First-principles data

With WC, we obtain for RbAlC2O6 (R-3) (on the lattice of KAlC2O6) a calculated bandgap of 4.6 eV.